DFT results

1. Au2NiSb6 (P-31m): r²SCAN+rVV10 Bader partial charge averaged over Ni sites -0.19 e, Bader partial charge averaged over Au sites -0.65 e, Bader partial charge averaged over Sb sites 0.25 e
2. RbS3Ta (P2_1/m): r²SCAN+rVV10 Bader partial charge averaged over Rb sites 0.84 e, Bader partial charge averaged over Ta sites 2.13 e, Bader partial charge averaged over S sites -0.99 e
3. AsO5PuTl (C2/c): r²SCAN+U Bader partial charge averaged over Tl sites 0.80 e, Bader partial charge averaged over Pu sites 2.54 e, Bader partial charge averaged over As sites 2.84 e, Bader partial charge averaged over O sites -1.24 e
4. Ba3HfO9Ti2 (P-3m1): r2SCAN Bader partial charge averaged over Ba sites 1.57 e, Bader partial charge averaged over Hf sites 2.65 e, Bader partial charge averaged over Ti sites 2.34 e, Bader partial charge averaged over O sites -1.34 e
5. rhombohedral AlF6K2Li: r2SCAN Bader partial charge averaged over K sites 0.90 e, Bader partial charge averaged over Li sites 0.92 e, Bader partial charge averaged over Al sites 2.63 e, Bader partial charge averaged over F sites -0.89 e
6. Ag2AlF5 (Cmcm): r2SCAN Bader partial charge averaged over Ag sites 0.80 e, Bader partial charge averaged over Al sites 2.64 e, Bader partial charge averaged over F sites -0.85 e
7. AtFr2O6Rb3 (C2/m): r2SCAN Bader partial charge averaged over Fr sites 0.85 e, Bader partial charge averaged over Rb sites 0.84 e, Bader partial charge averaged over At sites 3.21 e, Bader partial charge averaged over O sites -1.24 e
8. K2Mg3H8 (C2/m): r2SCAN Bader partial charge averaged over K sites 0.82 e, Bader partial charge averaged over Mg sites 1.67 e, Bader partial charge averaged over H sites -0.83 e
9. Ba3Ir(CN)3 (P63/m): r2SCAN Bader partial charge averaged over Ba sites 1.47 e, Bader partial charge averaged over Ir sites -0.37 e, Bader partial charge averaged over C sites 0.31 e, Bader partial charge averaged over N sites -1.65 e
10. Ag15InSn4 (P4/mmm): r2SCAN Bader partial charge averaged over Ag sites -0.10 e, Bader partial charge averaged over In sites 0.43 e, Bader partial charge averaged over Sn sites 0.25 e
11. CuKNa4O2Te (P4/mmm): r2SCAN Bader partial charge averaged over K sites 0.74 e, Bader partial charge averaged over Na sites 0.84 e, Bader partial charge averaged over Cu sites 0.25 e, Bader partial charge averaged over O sites -1.40 e, Bader partial charge averaged over Te sites -1.57 e
12. CdAl2SiO6 (C2/c): r2SCAN Bader partial charge averaged over Cd sites 1.39 e, Bader partial charge averaged over Al sites 2.59 e, Bader partial charge averaged over Si sites 3.32 e, Bader partial charge averaged over O sites -1.65 e
13. CuNiZn6 (I4/mmm): r2SCAN Bader partial charge averaged over Ni sites -0.31 e, Bader partial charge averaged over Cu sites -0.14 e, Bader partial charge averaged over Zn sites 0.08 e
14. CuRh4Y5 (P4/mmm): r2SCAN Bader partial charge averaged over Y sites 1.60 e, Bader partial charge averaged over Rh sites -1.67 e, Bader partial charge averaged over Cu sites -1.30 e
15. HfTaSe4 (P2/m): r²SCAN+rVV10 Bader partial charge averaged over Hf sites 1.99 e, Bader partial charge averaged over Ta sites 1.80 e, Bader partial charge averaged over Se sites -0.95 e
16. BeMgO2 (Pna2_1): r2SCAN Bader partial charge averaged over Mg sites 1.73 e, Bader partial charge averaged over Be sites 1.76 e, Bader partial charge averaged over O sites -1.74 e
17. NbNiRu (Amm2): r2SCAN Bader partial charge averaged over Nb sites 1.17 e, Bader partial charge averaged over Ni sites -0.46 e, Bader partial charge averaged over Ru sites -0.71 e
18. N4Sc3Zr2 (C2/m): r2SCAN Bader partial charge averaged over Sc sites 1.73 e, Bader partial charge averaged over Zr sites 1.32 e, Bader partial charge averaged over N sites -1.95 e
19. Ac2AuOP2 (C2/m): r2SCAN Bader partial charge averaged over Ac sites 2.02 e, Bader partial charge averaged over Au sites -0.53 e, Bader partial charge averaged over P sites -1.03 e, Bader partial charge averaged over O sites -1.45 e
20. MnO6Pd3 (Cmmm): r²SCAN+U Bader partial charge averaged over Mn sites 1.62 e, Bader partial charge averaged over Pd sites 1.31 e, Bader partial charge averaged over O sites -0.92 e
21. K5CoPoO2 (P4/mmm): r²SCAN+rVV10 Bader partial charge averaged over K sites 0.77 e, Bader partial charge averaged over Co sites 0.27 e, Bader partial charge averaged over Po sites -1.48 e, Bader partial charge averaged over O sites -1.32 e
22. Au2BaSn2 (I4/mmm): r2SCAN Bader partial charge averaged over Ba sites 1.33 e, Bader partial charge averaged over Au sites -0.84 e, Bader partial charge averaged over Sn sites 0.18 e
23. Nd2Co15Ga2 (R-3m): r2SCAN Bader partial charge averaged over Nd sites 1.48 e, Bader partial charge averaged over Co sites -0.22 e, Bader partial charge averaged over Ga sites 0.14 e
24. Cl8FNp2 (P-1): r²SCAN+rVV10 Bader partial charge averaged over Np sites 2.42 e, Bader partial charge averaged over Cl sites -0.52 e, Bader partial charge averaged over F sites -0.72 e